Relaxed structures from a DFT study of these cases:
- an O dangling bond (backed by two Hf) with Cl in place of the O near the interface of amorphous HfO2 on monolayer MoS2
- an O dangling bond (backed by two Hf) near the interface of amorphous HfO2 on monolayer MoS2

They can include metastable forms and reference structures, such as a clean host or a free molecule. Learned potentials proposed many of the starting structures, and made any amorphous part.

A periodic cell (ClH7Hf46Mo16O95S32, charge +1, net moment 1 μB), relaxed in r2SCAN+rVV10:
197
Lattice="12.6898 0 0 0 10.9897 0 0 0 19.6023" pbc="T T T"
S 7.862 1.516 1.427
S 11.091 1.518 1.442
S 9.494 4.237 1.444
S 11.086 6.965 1.397
S 0.023 9.761 1.406
S 9.496 9.773 1.393
S 1.577 1.517 1.481
S 4.702 1.527 1.504
S 12.687 4.239 1.461
S 3.144 4.266 1.536
S 6.274 4.269 1.481
S 1.582 6.994 1.479
S 4.699 7.028 1.542
S 7.865 6.993 1.45
S 3.164 9.767 1.492
S 6.294 9.766 1.495
Mo 11.103 8.824 2.912
Mo 6.305 0.606 3.032
Mo 9.48 0.598 2.959
Mo 12.66 0.585 2.999
Mo 11.078 3.34 3.009
Mo 7.891 3.355 2.982
Mo 6.306 6.096 3.044
Mo 9.481 6.085 2.97
Mo 12.66 6.08 3
Mo 1.565 8.833 3.014
Mo 7.911 8.84 2.983
Mo 3.133 0.6 3.063
Mo 1.553 3.334 3.06
Mo 4.725 3.345 3.073
Mo 3.137 6.094 3.083
Mo 4.729 8.849 3.07
S 9.546 9.723 4.445
S 7.911 1.539 4.519
S 11.039 1.491 4.547
S 9.482 4.268 4.545
S 11.056 7.015 4.496
S 12.645 9.726 4.519
S 1.516 1.49 4.584
S 4.73 1.508 4.619
S 3.137 4.253 4.639
S 6.341 4.262 4.591
S 12.637 4.266 4.579
S 1.526 7.011 4.594
S 4.741 7.012 4.629
S 7.926 7.019 4.555
S 3.125 9.748 4.607
S 6.353 9.757 4.587
Cl 8.687 10.826 6.942
H 11.11 7.421 7.079
O 2.429 2.003 7.226
H 8.953 3.424 7.201
O 12.005 2.581 7.347
O 11.727 10.62 7.264
H 6.24 5.387 7.392
O 12.021 7.489 7.389
O 6.663 6.255 7.519
Hf 10.677 1.229 7.582
O 1.521 4.745 7.617
O 3.57 6.594 7.611
O 5.255 3.834 7.786
O 4.223 9.758 7.835
O 1.807 9.754 7.946
O 8.893 2.817 7.959
Hf 3.023 0.477 8.328
O 5.097 1.045 8.276
Hf 3.527 4.707 8.27
Hf 0.995 2.835 8.365
O 10.92 4.971 8.365
Hf 12.564 9.268 8.409
Hf 0.013 5.791 8.583
Hf 3.162 8.183 8.634
O 7.484 8.903 8.586
Hf 6.501 2.548 8.684
Hf 5.896 10.154 8.876
O 1.201 7.49 9.055
O 7.416 0.623 9.311
O 0.931 1.075 9.29
Hf 7.103 6.943 9.272
O 10.343 0.667 9.44
O 10.618 8.814 9.442
O 9.027 6.408 9.473
Hf 9.001 9.985 9.512
O 2.892 3.162 9.576
O 7.377 4.397 9.577
Hf 9.521 4.375 9.64
O 5.202 8.026 9.571
O 0.5 4.226 9.905
O 3.628 5.513 10.156
O 3.069 0.148 10.329
O 0.348 9.677 10.357
O 5.856 2.504 10.54
O 12.117 6.513 10.468
O 11.039 3.15 10.583
O 2.964 8.261 10.764
O 5.688 10.53 10.8
O 8.393 8.512 10.929
O 8.464 2.621 11.025
Hf 10.145 7.307 10.995
O 6.404 6.189 11.128
Hf 1.069 0.492 11.195
Hf 0.793 7.916 11.189
Hf 10.22 1.538 11.341
Hf 4.523 6.943 11.312
O 10.186 5.295 11.416
O 8.798 10.9 11.37
Hf 7.005 1.023 11.458
Hf 2.865 3.953 11.455
Hf 6.759 4.128 11.582
Hf 12.129 4.632 11.655
Hf 3.939 10.16 11.88
O 1.44 5.384 11.973
O 1.705 2.269 12.095
O 11.958 0.721 12.21
O 11.571 8.238 12.164
O 4.798 4.208 12.296
O 5.133 8.57 12.505
O 1.969 10.211 12.496
Hf 8.199 9.268 12.83
O 9.222 7.356 13.037
O 1.435 7.85 13.045
O 4.46 0.597 13.065
O 6.776 2.403 13.063
O 8.12 4.644 13.05
O 3.677 6.51 13.152
O 7.049 10.843 13.213
O 9.738 1.666 13.32
O 12.233 3.533 13.384
O 12.122 6.106 13.648
O 9.898 9.801 13.567
O 2.709 3.985 13.696
Hf 1.718 6.037 13.999
Hf 11.008 7.901 14.105
Hf 11.117 0.33 14.166
Hf 1.256 2.559 14.158
O 5.948 5.918 14.209
Hf 8.463 2.984 14.303
Hf 7.982 6.25 14.412
Hf 4.947 7.71 14.351
O 7.109 8.286 14.418
Hf 1.536 9.422 14.397
Hf 5.818 0.857 14.478
Hf 4.569 4.428 14.457
O 12.19 9.557 14.597
O 1.639 0.511 14.685
O 3.494 9.085 14.851
O 4.71 2.47 15.157
Hf 11.497 4.744 15.175
O 9.918 6.119 15.16
O 0.866 4.534 15.337
O 12.378 1.732 15.376
O 1.326 7.505 15.389
O 10.116 3.235 15.484
O 7.733 4.49 15.53
O 3.371 5.795 15.484
O 7.451 1.756 15.558
O 5.64 10.284 15.713
O 10.114 0.506 15.841
O 9.829 8.684 15.905
O 2.189 2.565 16.132
O 11.916 6.577 16.357
O 5.175 7.772 16.377
O 7.771 6.892 16.488
O 5.211 4.466 16.628
Hf 7.023 8.864 16.606
Hf 1.205 0.691 16.737
O 1.576 9.648 16.662
Hf 3.831 9.489 16.865
Hf 11.151 2.069 17.059
Hf 4.157 2.436 17.12
Hf 10.094 7.079 17.114
O 11.754 4.086 17.176
Hf 0.752 7.715 17.247
O 8.007 10.505 17.204
O 3.269 0.504 17.327
Hf 1.147 3.964 17.308
Hf 7.121 5.04 17.34
O 12.001 0.095 17.44
Hf 10.185 10.158 17.387
Hf 7.675 1.53 17.526
Hf 3.728 5.966 17.452
O 3.002 7.89 17.826
O 5.73 1.553 17.946
O 1.538 5.909 17.856
O 0.461 2.196 18.035
O 11.526 8.431 17.957
O 3.167 3.98 18.074
O 9.679 1.256 18.223
O 7.764 3.415 18.171
O 9.099 5.634 18.242
O 5.589 9.378 18.175
O 8.853 8.465 18.258
O 5.599 6.1 18.52
H 9.483 4.823 18.596
H 5.797 10.243 18.56
H 5.753 6.978 18.893
H 8.685 8.224 19.174

A periodic cell (ClH7Hf46Mo16O95S32, charge +2), relaxed in r2SCAN+rVV10:
197
Lattice="12.6898 0 0 0 10.9897 0 0 0 19.6023" pbc="T T T"
S 7.861 1.534 1.433
S 11.09 1.533 1.45
S 11.082 6.985 1.412
S 0.018 9.775 1.421
S 9.494 9.786 1.401
S 1.575 1.534 1.49
S 4.7 1.542 1.512
S 3.142 4.282 1.544
S 6.272 4.286 1.488
S 9.49 4.255 1.454
S 12.685 4.256 1.473
S 1.58 7.01 1.491
S 7.864 7.008 1.462
S 3.16 9.782 1.506
S 6.291 9.78 1.504
S 4.698 7.041 1.55
Mo 11.099 8.842 2.927
Mo 6.303 0.622 3.037
Mo 9.477 0.614 2.962
Mo 12.658 0.603 3.01
Mo 7.887 3.371 2.987
Mo 11.075 3.356 3.014
Mo 9.477 6.101 2.98
Mo 12.655 6.096 3.01
Mo 1.561 8.848 3.026
Mo 7.908 8.858 2.992
Mo 3.13 0.619 3.073
Mo 1.552 3.349 3.069
Mo 4.722 3.362 3.078
Mo 3.135 6.11 3.092
Mo 6.304 6.111 3.051
Mo 4.726 8.862 3.078
S 9.537 9.748 4.45
S 11.036 1.508 4.549
S 7.91 1.554 4.52
S 11.053 7.03 4.505
S 12.643 9.745 4.526
S 1.52 1.51 4.591
S 4.73 1.526 4.623
S 3.137 4.269 4.644
S 6.338 4.277 4.596
S 9.479 4.282 4.55
S 12.634 4.28 4.584
S 1.524 7.023 4.602
S 4.741 7.025 4.636
S 7.922 7.033 4.562
S 3.125 9.764 4.612
S 6.35 9.775 4.59
Cl 8.679 10.833 6.927
H 11.069 7.41 7.139
O 2.422 1.993 7.199
H 8.974 3.423 7.207
O 11.713 10.611 7.246
O 12.007 2.573 7.328
H 6.246 5.378 7.395
O 12 7.483 7.383
O 6.67 6.248 7.507
Hf 10.676 1.227 7.594
O 1.52 4.741 7.605
O 3.567 6.594 7.595
O 5.255 3.829 7.774
O 4.22 9.754 7.826
O 1.802 9.752 7.931
O 8.907 2.804 7.954
Hf 3.021 0.47 8.322
O 5.095 1.04 8.268
Hf 3.529 4.707 8.263
Hf 0.992 2.833 8.361
O 10.918 4.966 8.358
Hf 12.558 9.263 8.404
Hf 0.012 5.788 8.58
Hf 3.158 8.18 8.627
O 7.486 8.899 8.58
Hf 6.499 2.541 8.682
Hf 5.894 10.147 8.873
O 1.194 7.491 9.04
O 7.419 0.615 9.302
O 0.928 1.071 9.279
Hf 7.104 6.938 9.267
O 10.349 0.652 9.444
O 10.616 8.804 9.435
O 9.027 6.401 9.472
Hf 9 9.973 9.518
O 2.888 3.149 9.553
O 7.378 4.385 9.569
Hf 9.521 4.369 9.642
O 5.201 8.021 9.562
O 0.498 4.219 9.893
O 3.629 5.5 10.148
O 3.067 0.138 10.32
O 0.344 9.674 10.347
O 5.854 2.497 10.536
O 12.12 6.506 10.466
O 11.041 3.141 10.578
O 2.961 8.251 10.754
O 5.688 10.527 10.795
O 8.394 8.505 10.929
O 8.465 2.616 11.025
Hf 10.146 7.298 10.997
O 6.402 6.181 11.117
Hf 1.067 0.486 11.188
Hf 0.791 7.915 11.185
Hf 10.221 1.532 11.345
Hf 4.521 6.937 11.306
Hf 2.869 3.939 11.45
O 10.188 5.286 11.415
O 8.798 10.894 11.371
Hf 7.005 1.018 11.458
Hf 6.759 4.123 11.579
Hf 12.132 4.623 11.654
Hf 3.94 10.156 11.876
O 1.446 5.367 11.967
O 1.705 2.263 12.086
O 11.959 0.714 12.213
O 11.572 8.235 12.162
O 4.798 4.204 12.292
O 5.131 8.563 12.498
O 1.967 10.204 12.488
Hf 8.202 9.262 12.831
O 9.225 7.35 13.038
O 1.436 7.842 13.039
O 4.459 0.594 13.06
O 6.776 2.397 13.061
O 8.118 4.64 13.051
O 3.68 6.503 13.15
O 7.047 10.836 13.21
O 9.738 1.659 13.323
O 12.234 3.523 13.381
O 12.123 6.096 13.637
O 9.9 9.795 13.574
O 2.713 3.974 13.69
Hf 1.722 6.029 13.993
Hf 11.013 7.894 14.105
Hf 11.119 0.324 14.169
Hf 1.258 2.552 14.154
O 5.949 5.912 14.213
Hf 8.463 2.98 14.302
Hf 4.949 7.706 14.347
Hf 7.983 6.244 14.412
O 7.11 8.282 14.419
Hf 1.54 9.416 14.391
Hf 5.817 0.853 14.475
Hf 4.571 4.422 14.454
O 12.194 9.55 14.6
O 1.64 0.505 14.683
O 3.5 9.086 14.847
O 4.714 2.467 15.161
Hf 11.499 4.739 15.168
O 9.918 6.112 15.161
O 0.868 4.528 15.332
O 12.381 1.726 15.379
O 1.34 7.498 15.384
O 10.118 3.23 15.485
O 7.737 4.485 15.535
O 3.371 5.78 15.485
O 7.451 1.75 15.557
O 5.645 10.284 15.719
O 10.116 0.503 15.848
O 9.831 8.683 15.913
O 2.193 2.56 16.133
O 11.917 6.587 16.338
O 5.177 7.769 16.377
O 7.773 6.891 16.493
O 5.214 4.463 16.637
Hf 7.026 8.864 16.602
Hf 1.209 0.686 16.735
O 1.581 9.643 16.66
Hf 3.833 9.484 16.862
Hf 11.155 2.069 17.059
Hf 4.159 2.431 17.122
Hf 10.096 7.071 17.112
O 11.756 4.088 17.174
Hf 0.758 7.711 17.239
O 8.01 10.502 17.22
O 3.271 0.499 17.332
Hf 1.15 3.96 17.303
Hf 7.119 5.039 17.341
O 12.004 0.091 17.447
Hf 3.73 5.96 17.45
Hf 10.188 10.152 17.39
Hf 7.677 1.53 17.522
O 3.007 7.885 17.831
O 1.538 5.905 17.857
O 5.735 1.547 17.956
O 0.462 2.195 18.038
O 11.534 8.419 17.966
O 3.168 3.973 18.083
O 9.681 1.259 18.232
O 7.759 3.415 18.183
O 5.593 9.376 18.181
O 9.103 5.633 18.258
O 8.865 8.459 18.267
O 5.598 6.111 18.534
H 5.801 10.252 18.54
H 9.486 4.803 18.566
H 5.748 7.015 18.843
H 8.696 8.2 19.178

A periodic cell (ClH7Hf46Mo16O95S32), relaxed in r2SCAN+rVV10:
197
Lattice="12.6898 0 0 0 10.9897 0 0 0 19.6023" pbc="T T T"
S 7.868 1.505 1.42
S 11.098 1.511 1.437
S 9.504 4.225 1.436
S 7.87 6.985 1.439
S 11.094 6.953 1.384
S 0.033 9.755 1.394
S 9.503 9.768 1.385
S 1.583 1.508 1.474
S 4.708 1.52 1.497
S 0.004 4.229 1.453
S 3.151 4.257 1.529
S 6.281 4.258 1.475
S 1.589 6.988 1.467
S 4.703 7.024 1.534
S 3.172 9.762 1.479
S 6.301 9.762 1.487
Mo 11.112 8.813 2.899
Mo 6.312 0.598 3.028
Mo 9.488 0.589 2.957
Mo 12.668 0.574 2.994
Mo 7.899 3.345 2.978
Mo 11.085 3.332 3.008
Mo 6.313 6.088 3.037
Mo 9.489 6.077 2.962
Mo 12.671 6.072 2.992
Mo 1.574 8.827 3.004
Mo 7.918 8.83 2.975
Mo 3.141 0.59 3.056
Mo 1.559 3.327 3.055
Mo 4.732 3.338 3.069
Mo 3.143 6.086 3.075
Mo 4.736 8.844 3.062
S 9.558 9.705 4.442
S 7.916 1.532 4.522
S 9.488 4.261 4.543
S 7.933 7.012 4.549
S 11.063 7.009 4.49
S 12.653 9.714 4.515
S 1.519 1.479 4.583
S 4.736 1.498 4.618
S 11.044 1.48 4.55
S 3.144 4.248 4.639
S 6.349 4.255 4.589
S 12.646 4.262 4.579
S 1.534 7.006 4.589
S 4.746 7.007 4.624
S 3.13 9.741 4.606
S 6.359 9.748 4.586
H 11.184 7.428 6.979
Cl 8.693 10.811 6.957
H 8.945 3.418 7.193
O 2.442 2.015 7.253
O 11.74 10.626 7.281
O 12.004 2.586 7.372
H 6.237 5.392 7.385
O 12.055 7.493 7.39
O 6.656 6.257 7.534
Hf 10.678 1.228 7.562
O 1.523 4.744 7.63
O 3.575 6.59 7.627
O 5.259 3.832 7.799
O 4.228 9.757 7.846
O 8.888 2.824 7.962
O 1.814 9.753 7.962
Hf 3.028 0.478 8.334
O 5.102 1.046 8.286
Hf 3.529 4.702 8.272
Hf 0.999 2.835 8.375
O 10.925 4.974 8.373
Hf 12.571 9.269 8.414
Hf 0.017 5.793 8.584
Hf 3.168 8.181 8.642
O 7.486 8.901 8.595
Hf 6.507 2.549 8.684
Hf 5.902 10.156 8.878
O 1.21 7.485 9.071
O 7.417 0.625 9.318
O 0.939 1.074 9.3
Hf 7.106 6.944 9.279
O 10.339 0.678 9.431
O 10.624 8.818 9.448
O 9.031 6.407 9.475
Hf 9.008 9.99 9.506
O 2.897 3.167 9.595
O 7.38 4.399 9.585
Hf 9.523 4.376 9.639
O 5.206 8.025 9.58
O 0.506 4.229 9.917
O 3.63 5.516 10.163
O 3.077 0.151 10.337
O 0.355 9.676 10.365
O 5.862 2.504 10.543
O 12.117 6.515 10.47
O 11.041 3.154 10.589
O 2.971 8.265 10.773
O 5.693 10.527 10.804
O 8.396 8.513 10.931
O 8.468 2.621 11.026
Hf 10.147 7.309 10.994
O 6.41 6.19 11.137
Hf 1.077 0.492 11.201
Hf 0.797 7.913 11.194
Hf 10.224 1.537 11.334
Hf 4.529 6.942 11.316
O 10.187 5.298 11.42
O 8.802 10.9 11.368
Hf 7.009 1.022 11.458
Hf 2.865 3.962 11.46
Hf 6.762 4.126 11.585
Hf 12.129 4.636 11.658
Hf 3.944 10.157 11.883
O 1.439 5.394 11.98
O 1.709 2.27 12.103
O 11.961 0.723 12.206
O 11.574 8.237 12.166
O 4.8 4.207 12.3
O 5.14 8.57 12.51
O 1.976 10.212 12.503
Hf 8.2 9.266 12.83
O 9.224 7.356 13.038
O 4.467 0.593 13.069
O 6.78 2.402 13.064
O 8.127 4.643 13.05
O 1.44 7.853 13.051
O 3.678 6.511 13.152
O 7.056 10.844 13.216
O 9.741 1.666 13.316
O 12.237 3.538 13.386
O 9.9 9.801 13.562
O 2.709 3.99 13.702
O 12.126 6.111 13.658
Hf 1.718 6.04 14.006
Hf 11.006 7.903 14.107
Hf 11.118 0.332 14.164
Hf 1.257 2.562 14.162
O 5.951 5.917 14.204
Hf 8.465 2.981 14.304
Hf 7.985 6.248 14.413
Hf 4.948 7.708 14.355
O 7.111 8.283 14.42
Hf 1.537 9.423 14.403
Hf 5.823 0.854 14.484
Hf 4.571 4.43 14.46
O 12.191 9.559 14.592
O 1.64 0.511 14.685
O 3.493 9.08 14.855
O 4.708 2.467 15.151
Hf 11.498 4.744 15.183
O 9.923 6.119 15.161
O 0.869 4.535 15.342
O 12.377 1.732 15.371
O 1.314 7.506 15.395
O 10.118 3.234 15.481
O 7.734 4.488 15.524
O 3.375 5.805 15.483
O 7.455 1.753 15.56
O 5.638 10.276 15.708
O 10.116 0.503 15.834
O 9.836 8.678 15.897
O 2.188 2.565 16.131
O 11.918 6.562 16.378
O 5.175 7.768 16.378
O 7.774 6.886 16.484
O 5.214 4.465 16.613
Hf 7.022 8.854 16.616
Hf 1.206 0.691 16.738
O 1.576 9.648 16.664
Hf 3.834 9.489 16.868
Hf 11.152 2.064 17.06
Hf 4.158 2.437 17.116
Hf 10.097 7.08 17.119
O 11.756 4.078 17.177
O 8.008 10.5 17.184
O 3.271 0.503 17.319
Hf 1.148 3.961 17.314
Hf 7.13 5.033 17.341
Hf 0.752 7.714 17.257
O 12.003 0.092 17.429
Hf 10.185 10.157 17.386
Hf 7.675 1.521 17.533
Hf 3.731 5.967 17.454
O 2.999 7.888 17.818
O 5.729 1.554 17.933
O 1.543 5.907 17.853
O 11.523 8.438 17.949
O 0.462 2.19 18.029
O 3.17 3.981 18.062
O 9.682 1.241 18.213
O 7.778 3.406 18.153
O 9.097 5.63 18.231
O 8.847 8.466 18.248
O 5.588 9.369 18.171
O 5.603 6.07 18.507
H 9.479 4.848 18.649
H 5.793 10.212 18.601
H 5.758 6.89 18.992
H 8.681 8.246 19.171

A periodic cell (ClH7Hf46Mo16O95S32), relaxed in HSE06+D3(BJ):
197
Lattice="12.6898 0 0 0 10.9897 0 0 0 19.6023" pbc="T T T"
S 7.856 1.524 1.441
S 11.074 6.975 1.408
S 0.009 9.777 1.412
S 9.483 9.786 1.41
S 1.561 1.527 1.482
S 4.693 1.538 1.502
S 11.077 1.531 1.457
S 9.487 4.248 1.455
S 12.669 4.25 1.467
S 3.132 4.275 1.528
S 6.269 4.277 1.486
S 1.566 7.008 1.474
S 4.69 7.043 1.536
S 7.858 7.007 1.455
S 3.152 9.782 1.484
S 6.286 9.782 1.494
Mo 11.092 8.835 2.902
Mo 3.123 0.611 3.039
Mo 6.294 0.617 3.018
Mo 9.47 0.608 2.959
Mo 12.65 0.595 2.989
Mo 1.541 3.347 3.038
Mo 7.883 3.363 2.976
Mo 11.067 3.352 3.004
Mo 6.296 6.108 3.026
Mo 9.471 6.098 2.963
Mo 12.653 6.092 2.986
Mo 1.555 8.848 2.992
Mo 7.898 8.85 2.972
Mo 4.718 8.865 3.045
Mo 4.714 3.357 3.05
Mo 3.125 6.106 3.053
S 9.536 9.724 4.428
S 7.895 1.548 4.501
S 11.031 1.5 4.526
S 9.469 4.28 4.521
S 12.634 4.281 4.548
S 7.91 7.031 4.524
S 11.048 7.03 4.47
S 12.639 9.736 4.49
S 1.508 1.502 4.551
S 4.716 1.52 4.58
S 3.125 4.269 4.594
S 6.325 4.274 4.557
S 1.52 7.027 4.553
S 4.724 7.027 4.585
S 3.112 9.762 4.568
S 6.336 9.768 4.554
H 11.223 7.428 6.919
Cl 8.681 10.827 6.941
H 8.945 3.419 7.181
O 2.429 2.01 7.255
O 11.723 10.623 7.276
O 11.997 2.578 7.373
H 6.239 5.396 7.403
O 12.069 7.497 7.369
O 6.672 6.252 7.539
Hf 10.67 1.228 7.558
O 1.521 4.747 7.64
O 3.56 6.59 7.651
O 5.251 3.844 7.819
O 8.895 2.832 7.947
O 4.216 9.766 7.852
O 1.804 9.758 7.954
Hf 3.012 0.481 8.334
O 5.094 1.05 8.287
Hf 3.522 4.707 8.296
Hf 0.993 2.84 8.371
O 10.915 4.998 8.367
Hf 12.561 9.271 8.405
Hf 0.01 5.8 8.585
Hf 3.153 8.194 8.636
O 7.478 8.918 8.596
Hf 6.495 2.554 8.691
Hf 5.891 10.171 8.877
O 1.193 7.501 9.072
O 7.408 0.626 9.318
O 0.951 1.084 9.305
Hf 7.102 6.964 9.275
O 10.328 0.677 9.425
O 10.617 8.814 9.44
O 9.014 6.405 9.485
Hf 9.005 9.992 9.502
O 2.874 3.182 9.605
O 7.393 4.368 9.593
Hf 9.528 4.382 9.632
O 5.202 8.029 9.574
O 0.465 4.23 9.898
O 3.636 5.499 10.19
O 3.073 0.146 10.339
O 0.346 9.688 10.356
O 12.128 6.518 10.476
O 5.863 2.501 10.551
O 11.019 3.157 10.595
O 2.967 8.26 10.757
O 5.69 10.524 10.802
O 8.404 8.515 10.928
O 8.46 2.604 11.047
Hf 10.149 7.309 10.984
O 6.396 6.178 11.113
Hf 1.082 0.493 11.2
Hf 0.791 7.934 11.191
Hf 10.217 1.534 11.334
Hf 4.526 6.952 11.305
O 10.194 5.305 11.408
O 8.799 10.895 11.363
Hf 7.008 1.018 11.46
Hf 2.889 3.948 11.486
Hf 6.769 4.117 11.59
Hf 12.13 4.633 11.653
Hf 3.946 10.164 11.885
O 1.441 5.351 11.988
O 1.723 2.259 12.113
O 11.96 0.728 12.198
O 11.574 8.234 12.157
O 4.818 4.18 12.322
O 5.119 8.564 12.512
O 1.975 10.198 12.493
Hf 8.208 9.264 12.827
O 9.225 7.359 13.035
O 1.451 7.837 13.039
O 4.481 0.594 13.064
O 6.791 2.39 13.071
O 8.126 4.639 13.057
O 3.689 6.488 13.142
O 7.056 10.834 13.208
O 9.748 1.662 13.314
O 12.246 3.541 13.383
O 9.905 9.798 13.558
O 2.721 3.98 13.71
O 12.132 6.112 13.668
Hf 1.72 6.03 13.998
Hf 11.005 7.908 14.092
Hf 11.127 0.329 14.153
Hf 1.258 2.558 14.16
O 5.96 5.916 14.208
Hf 8.476 2.98 14.305
Hf 4.946 7.694 14.35
Hf 7.994 6.248 14.421
O 7.112 8.277 14.412
Hf 1.54 9.409 14.396
Hf 5.835 0.855 14.478
Hf 4.579 4.43 14.464
O 12.198 9.559 14.562
O 1.635 0.496 14.681
O 3.494 9.066 14.851
O 4.72 2.462 15.157
Hf 11.509 4.745 15.187
O 9.939 6.134 15.161
O 0.877 4.521 15.338
O 12.384 1.723 15.361
O 1.29 7.499 15.383
O 10.13 3.237 15.47
O 7.75 4.494 15.527
O 3.383 5.812 15.474
O 7.464 1.752 15.559
O 5.64 10.276 15.702
O 10.132 0.497 15.825
O 9.884 8.671 15.894
O 2.19 2.547 16.125
O 11.93 6.509 16.429
O 5.174 7.774 16.371
O 7.777 6.896 16.487
O 5.217 4.469 16.606
Hf 7.005 8.86 16.609
Hf 1.214 0.678 16.728
O 1.583 9.635 16.654
Hf 3.831 9.473 16.862
Hf 11.164 2.047 17.049
Hf 4.163 2.415 17.114
Hf 10.117 7.079 17.125
O 11.77 4.044 17.168
O 8.015 10.489 17.174
O 3.272 0.491 17.315
Hf 1.155 3.942 17.307
Hf 7.137 5.032 17.34
Hf 0.765 7.691 17.255
O 12.01 0.087 17.423
Hf 3.732 5.948 17.45
Hf 10.198 10.152 17.373
Hf 7.683 1.514 17.529
O 2.996 7.872 17.809
O 5.737 1.544 17.929
O 1.565 5.884 17.851
O 11.552 8.427 17.943
O 0.477 2.171 18.02
O 3.176 3.96 18.048
O 7.772 3.4 18.144
O 9.685 1.231 18.199
O 9.099 5.628 18.228
O 5.583 9.381 18.164
O 8.893 8.474 18.256
O 5.597 6.046 18.509
H 5.779 10.23 18.575
H 9.473 4.853 18.653
H 5.742 6.828 19.048
H 8.74 8.288 19.183
